Computed values

Within DFT-HSE06, a neutral O vacancy in KPO2H2 in C2/c (24-atom cell, from the pure elements) is found to have an E_form of 4.15 eV. The point defect V(Cr)× in CrAsSe in No. 29 (24-atom cell, from the pure elements) was studied in DFT-PBEsol, where its E_form equals 2.24 eV. Within DFT-PBEsol, a neutral O vacancy (site 3 of 3) in CaMoSiO5 in C2/c (32-atom cell, from the pure elements) is found to have an E_form of 5.21 eV. Within DFT-PBEsol, the point defect V(Ba)× (3-fold site) in intermetallic Ba₂SrAg in No. 160 (28-atom cell, from the pure elements) is found to have an E_form of 0.71 eV. Within LAK, the point defect Cr(Mg)× in magnesium scandium chromium sulfide (MgScCrS₄) in No. 74 (28-atom cell, from the pure elements) (remark: doubtful: it includes the strain energy of another functional's geometry) is found to have an E_form of 1.90 eV. A neutral Se-on-Mo antisite (site 2 of 3) in TaMo3Se7Te in P3m1 (36-atom cell, from the pure elements) was studied in PET-OMAD-S (machine-learned potential) (remark: doubtful: it includes the strain energy of another functional's geometry), where its E_form equals 4.02 eV. Within DFT-HSE06, the point defect Ca(I)× in KCa₂O₆I in No. 146 (40-atom cell, from the pure elements) (remark: doubtful: it includes the strain energy of another functional's geometry) is found to have an E_form of 3.57 eV. Within r²SCAN+SOC, a neutral Sc-on-Pd antisite (4-fold site) in Sc2HfPd3Ge3 in Amm2 (36-atom cell, from the pure elements) (remark: doubtful: it includes the strain energy of another functional's geometry) is found to have an E_form of 0.68 eV. Within DFT-PBEsol, the point defect Cuᵢ× in SrGeF₆ in No. 148 (32-atom cell, from the pure elements) is found to have an E_form of 2.97 eV. Within WC, the point defect V(Ge)× (next to 1 Ni, 3 Pt and 6 Ti) in titanium platinum nickel germanide (Ti₄Pt₃NiGe₄) in No. 38 (24-atom cell, from the pure elements) (remark: doubtful: it includes the strain energy of another functional's geometry) is found to have an E_form of 4.27 eV. The point defect Pt(S)× (next to 3 Sn) in tin platinum sulfide (Sn₃PtS₈) in No. 166 (24-atom cell, from the pure elements) was studied in rev-vdW-DF2, where its E_form equals 1.51 eV. A neutral Cu-on-Pt antisite in Pt2NiAgCu8 in P2/m (24-atom cell, from the pure elements) was studied in r²SCAN+SOC (remark: doubtful: it includes the strain energy of another functional's geometry), where its E_form equals 0.41 eV. Within DFT-PBEsol, the point defect V(Pd)× (site 3 of 4) in barium palladium phosphide (BaPd₈P₂) in No. 12 (33-atom cell, from the pure elements) is found to have an E_form of 1.51 eV. Within r²SCAN+rVV10, a neutral O vacancy (site 2 of 4) in MgZn7O8 in C2/m (48-atom cell, from the pure elements) is found to have an E_form of 5.08 eV. A neutral Zr-on-In antisite in Heusler ZrAu2In in Fm-3m (32-atom cell, from the pure elements) was studied in r²SCAN+D3(BJ)-ATM, where its E_form equals 0.09 eV. Within OFR2, the point defect V(Mo)× (site 2 of 3) in intermetallic Nb₆Mo₅Al in No. 12 (24-atom cell, from the pure elements) (remark: doubtful: it includes the strain energy of another functional's geometry) is found to have an E_form of 3.00 eV. The point defect V(Ge)× (site 4 of 5) in Ge₅S₂SeTe₂ in No. 1 (50-atom cell, from the pure elements) was studied in MS1 (remark: doubtful: it includes the strain energy of another functional's geometry), where its E_form equals -0.37 eV. A neutral Al vacancy (site 1 of 2) in Ga4Al3Sb7 in P1 (28-atom cell, from the pure elements) was studied in DFT-PBEsol, where its E_form equals 2.14 eV. Within DFT (LDA), a neutral S vacancy (site 5 of 6) in TiMo3S6Te2 in P1 (24-atom cell, from the pure elements) (remark: doubtful: it includes the strain energy of another functional's geometry) is found to have an E_form of 4.12 eV. The point defect V(As)× (site 2 of 2) in Al₃N₂As in No. 156 (48-atom cell, from the pure elements) was studied in MS-B86bl (remark: doubtful: it includes the strain energy of another functional's geometry), where its E_form equals -0.98 eV. Within PET-MAD-S 1.6 (machine-learned potential), the point defect Vac(V)× (site 2 of 3) in zirconium vanadium molybdenum nitride (ZrV₃Mo₂N₆) in No. 156 (48-atom cell, from the pure elements) is found to have an E_form of 2.74 eV. Within DFT-r2SCAN, the point defect Yb(Bi)× in half-Heusler YbPdBi (24-atom cell, from the pure elements) (remark: doubtful) is found to have an E_form of 1.12 eV. A neutral Hf vacancy (site 2 of 2) in BaHf4S8 in R-3m (26-atom cell, from the pure elements) was studied in DFT-PBEsol, where its E_form equals 5.86 eV. Within MS-B86bl, a neutral C vacancy in Sc4GeCBi in P21/m (28-atom cell, from the pure elements) (remark: doubtful: it includes the strain energy of another functional's geometry) is found to have an E_form of 1.86 eV. Within SevenNet-0 (machine-learned potential), the point defect Fe(Nb)× in intermetallic TiNbFe₄ in No. 216 (24-atom cell, from the pure elements) is found to have an E_form of 0.57 eV. Within PET-OMat-S (machine-learned potential), the point defect Al(Ga)× in a sheet of gallium aluminum selenide (GaAlSe₃) (30-atom cell, from the pure elements) is found to have an E_form of -0.66 eV. Within DFT-HSE06, the point defect V(Zr)× (site 2 of 2) in calcium zirconium nitride (CaZr₃N₄) in No. 194 (48-atom cell, from the pure elements) (remark: doubtful: it includes the strain energy of another functional's geometry) is found to have an E_form of 4.55 eV. Within DFT-HSE06, the point defect V(Ti)× in ordered Hf₀.₅Ti₁.₅C in No. 164 (36-atom cell, from the pure elements) (remark: doubtful: it includes the strain energy of another functional's geometry) is found to have an E_form of 4.60 eV. The point defect Oᵢ× in strontium hafnium platinum oxide (Sr₂HfPtO₆) in No. 12 (30-atom cell, from the pure elements) was studied in rMS-RPBEl (remark: doubtful: it includes the strain energy of another functional's geometry), where its E_form equals 1.96 eV. The point defect V(C)× (site 2 of 2) in Zr₄Nb₂C₃N₃ in No. 12 (36-atom cell, from the pure elements) was studied in DFT-PBEsol, where its E_form equals 1.43 eV. The point defect Cuᵢ× in scandium gallium aluminum nitride (Sc₃GaAl₄N₈) in No. 8 (32-atom cell, from the pure elements) was studied in DFT-r2SCAN, where its E_form equals 5.25 eV. Within vdW-DF2, a neutral H interstitial in BaPdRhGe2 in I-4m2 (25-atom cell, from the pure elements) (remark: doubtful: it includes the strain energy of another functional's geometry) is found to have an E_form of 0.75 eV.